Within RPBE, Mg<sub>2</sub>AlIn<sub>3</sub>S<sub>8</sub> [R-3m] is found to have a mixing energy relative to MgIn<sub>2</sub>S<sub>4</sub> and MgAl<sub>2</sub>S<sub>4</sub> in the Fd-3m structure of 14.99 meV atom⁻¹.